Computed values

At the r²SCAN+U level, Ba₃Fe₃SbSi₂O₁₄ [P321, #150] shows an enthalpy of formation of -2.60 eV per atom.
At the G0W0 from r²SCAN level, RaIn₂P₂ [P6₃/mmc, #194] shows a hole complexity factor (G0W0) of 2.0, a hole mass m_h at the G_0W_0 level (min. over directions) of 0.06 m_0, a G₀W₀ quasiparticle hole mass in the direction of largest mass of 0.46 m_0, an assured hole complexity factor (G0W0) of 2.0 and an assured DOS mass m_d* for holes from G₀W₀ of 0.21 m_0.
At the r2SCAN meta-GGA level, Nd2CoS [R-3m] (remark: 4f moments left out) shows a maximum local magnetic moment of 1.35 Bohr magnetons, a μ_0M of 0.00 T, an absolute spin polarisation at the Fermi level of 0.00 % and an energetic preference for ferromagnetism over the lowest-lying alternative ordering of -82 meV per magnetic atom.
At the r²SCAN+rVV10 level, Na₃Sn₄S₈ [C2/m, #12] shows a magnetic moment per atom of 0.00 μB/atom.